Measurements on HgBr2 (Cmc21) find a density of 6.109 g/cm³ (rhombic, 298 K). When mercuric bromide (Cmc2_1, #36) is calculated with optB86b-vdW, the calculated density is 6.26 g/cc and the energy relative to competing phases is -104 meV/atom.

In experiments on Na2Al2O(BO3)2 (P-31c), the density is 2.532 g/cm³ (trigonal, powder, calculated from X-ray cell, X-ray Rietveld refinement). We ran DFT (r2SCAN) on Na2Al2O(BO3)2 (P-31c) and found that its calculated density is 2.53 g/cc, its energy relative to competing phases is 11 meV/atom and its cohesive energy is 5.97 eV per atom.

When PbThO3 (P4/mmm) is calculated with DFT (r2SCAN), the calculated density is 9.92 g/cc, the energy relative to competing phases is 1678 meV/atom, the cohesive energy is 4.79 eV per atom and the density of states at the Fermi level is 0.83 per eV per atom.

We ran DFT (r2SCAN) on KNiHg8 (Fm-3m, #225) and found that its calculated density is 10.28 g/cc, its energy relative to competing phases is 115 meV/atom, its cohesive energy is 0.93 eV per atom and its density of states at the Fermi level is 0.52 per eV per atom.

When Na2LiNdBi2 (P3m1) is calculated with r2SCAN+rVV10, the calculated density is 6.33 g/cc and the energy relative to competing phases is 38 meV/atom.

When LiP3S2 (P2_1/m, #11) is calculated with DFT (r2SCAN), the calculated density is 2.15 g/cc, the energy relative to competing phases is 255 meV/atom and the cohesive energy is 3.23 eV per atom.

When YbZnGaH (P4/nmm) is calculated with DFT (r2SCAN), the calculated density is 8.50 g/cc, the cohesive energy is 2.68 eV per atom and the density of states at the Fermi level is 0.572 per eV per atom.

When CaSb3O4Br3 (I4mm, #107) is calculated with r2SCAN+rVV10, the calculated density is 5.60 g/cc, the energy relative to competing phases is 28 meV/atom and the cohesive energy is 3.99 eV per atom.

We ran DFT (r2SCAN) on Mg5Pd8Pt11 (P4/mmm) and found that its calculated density is 14.24 g/cc, its energy relative to competing phases is 19 meV/atom, its cohesive energy is 4.80 eV per atom and its density of states at the Fermi level is 0.83 per eV per atom.

When CaMg3Pd2 (P6/mmm, #191) is calculated with DFT (PBEsol), the calculated density is 4.41 g/cc and the density of states at the Fermi level is 0.46 per eV per atom.

We ran DFT (PBE) on LiMg2N (P6_3/mmc, #194) and found that its calculated density is 1.79 g/cc, its energy relative to competing phases is 106 meV/atom, its cohesive energy is 2.85 eV per atom and its density of states at the Fermi level is 0.25 per eV per atom.

We ran r2SCAN+rVV10 on Li2SnGeS4 (I-42m, #121) and found that its calculated density is 3.45 g/cc, its energy relative to competing phases is 30 meV/atom and its cohesive energy is 3.76 eV per atom.

We ran r2SCAN+rVV10 on ZnSi3P4 (P2/m, #10) and found that its calculated density is 2.73 g/cc, its energy relative to competing phases is 106 meV/atom and its cohesive energy is 3.97 eV per atom.

We ran DFT (r2SCAN) on Ca2LaHF6 (I4/mmm, #139) and found that its calculated density is 4.31 g/cc and its cohesive energy is 5.36 eV per atom.

When LuAl (Pnma, #62) is calculated with r2SCAN+rVV10, the calculated density is 7.24 g/cc, the energy relative to competing phases is 63 meV/atom, the cohesive energy is 4.55 eV per atom and the density of states at the Fermi level is 0.73 per eV per atom.

When B2 CaCd (Pm-3m, #221) is calculated with DFT (r2SCAN), the calculated density is 4.55 g/cc, the energy relative to competing phases is -41 meV/atom, the cohesive energy is 1.95 eV per atom and the density of states at the Fermi level is 0.59 per eV per atom.

Experimentally, ScAlO3 (perovskite, Pnma) has a density of 4.28 g/cm³. We ran DFT (PBEsol) on scandium aluminate (R3c, #161) and found that its calculated density is 4.09 g/cc.

When RbK2(SeO3)F (Cm, #8) is calculated with DFT (r2SCAN), the calculated density is 3.28 g/cc, the energy relative to competing phases is 20 meV/atom and the cohesive energy is 3.72 eV per atom.

When SrSbSeF (P4/nmm, #129) is calculated with r2SCAN+rVV10, the calculated density is 5.35 g/cc, the energy relative to competing phases is 23 meV/atom, the cohesive energy is 4.31 eV per atom and the density of states at the Fermi level is 0.04 per eV per atom.

When GeRuTe (P2_1/c, #14) is calculated with DFT (r2SCAN), the calculated density is 8.59 g/cc, the energy relative to competing phases is 71 meV/atom and the cohesive energy is 4.41 eV per atom.

We ran DFT (r2SCAN) on TaOs (Pmma) and found that its calculated density is 19.24 g/cc, its cohesive energy is 8.32 eV per atom and its density of states at the Fermi level is 0.84 per eV per atom.

We ran DFT (r2SCAN) on magnesium thiocyanate (C2/m, #12) and found that its calculated density is 1.81 g/cc, its energy relative to competing phases is 186 meV/atom and its cohesive energy is 4.93 eV per atom.

When Sr4N2Te (P2/m, #10) is calculated with r2SCAN+rVV10, the calculated density is 4.17 g/cc, the energy relative to competing phases is 92 meV/atom and the cohesive energy is 3.89 eV per atom.

We ran DFT (r2SCAN) on TiVGaC (P-6m2, #187) and found that its calculated density is 5.96 g/cc, its energy relative to competing phases is 5 meV/atom, its cohesive energy is 5.67 eV per atom and its density of states at the Fermi level is 0.46 per eV per atom.